First-principles data

We ran r²SCAN on BaPt4In (space group F-43m, cubic) (remark: without LO-TO splitting) and found that its highest optical phonon frequency at Γ is 193 cm⁻¹.